Calculated properties

compound  symmetry  case  method  remark  surface formation energy [J m⁻²]
MgTe₃Zn₂  C222₁  (110) face, film 11.8 angstroms in thickness  r2SCAN+rVV10+SOC  doubtful: it includes the strain energy of another functional's geometry  0.55
Li2EuGeS4  I-42m  (100) surface, 6.5 Å film  HISS  doubtful: it includes the strain energy of another functional's geometry  0.42
BaCd  Pm-3m  (110) face, film 11.7 angstroms in thickness  LDA  doubtful: it includes the strain energy of another functional's geometry  0.52
SnTa₅  Cmmm  (010) face, film 6.8 angstroms in thickness  r²SCAN  -  3.23
AuBi  Fm-3m  (110) surface, 14.4 Å film  SevenNet-l3i5 (machine-learned potential)  -  0.53
ZnAlSbTe  R3m  (11-20) surface, 8.7 Å film  r²SCAN  -  0.48
NbPd  P4/mmm  (101) face, film 9.2 angstroms in thickness  GGA-PBEsol  -  2.25
Ir₅PtSc₆  Cmmm  (010) face, film 13.3 angstroms in thickness  LDA  doubtful: it includes the strain energy of another functional's geometry  2.43
MoCoNi  P3m1  (11-20) surface, 3.9 Å film  TM  doubtful: it includes the strain energy of another functional's geometry  2.70
Ga₂I₃  P2₁/c  (100) face, film 12.8 angstroms in thickness  r²SCAN  doubtful: it includes the strain energy of another functional's geometry  0.08
CuHfRhZn  F-43m  (110) face, film 10.9 angstroms in thickness  MACE-MPA-0 (machine-learned potential)  -  1.39
N₂TaZr₃  Cmcm  (010) face, film 11.0 angstroms in thickness  HSE  doubtful: it includes the strain energy of another functional's geometry  2.33
Mo₂Ta₅  R-3m  (0001) face, film 19.5 angstroms in thickness  r²SCAN  -  3.47
CaF₆Ti  C2/m  (100) face, film 12.3 angstroms in thickness  PET-MAD-S 1.6 (machine-learned potential)  -  0.37
CoMgRuSi  F-43m  (110) face, film 12.3 angstroms in thickness  HISS  doubtful: it includes the strain energy of another functional's geometry  2.17
AgAlCu  P2₁/m  (010) face, film 4.4 angstroms in thickness  optPBE-vdW  doubtful: it includes the strain energy of another functional's geometry  0.93
C₂TiZr  R-3m  (11-20) face, film 6.4 angstroms in thickness  GGA-PBEsol  -  3.43
Al₃MnSi₂Zr₃  P-62m  (10-10) face, film 22.7 angstroms in thickness  SevenNet-l3i5 (machine-learned potential)  -  1.81
PdGa3Sn  P21/m  (010) surface, 5.8 Å film  r²SCAN  -  0.70
Pt₃Ti₂Zn  C2/m  (100) face, film 4.1 angstroms in thickness  WC  doubtful: it includes the strain energy of another functional's geometry  1.97
Mg3Ru2PtSn3  P-62m  (10-10) surface, 12.9 Å film  r²SCAN  -  1.15
PtSi₂V₂  P4/mbm  (100) face, film 9.3 angstroms in thickness  GGA-PBEsol  -  2.50
In₅MgNi₆  C2/m  (100) face, film 13.1 angstroms in thickness  HSE  doubtful: it includes the strain energy of another functional's geometry  1.16
CuPt₅  P4/mmm  (110) face, film 7.8 angstroms in thickness  HSE  doubtful: it includes the strain energy of another functional's geometry  1.92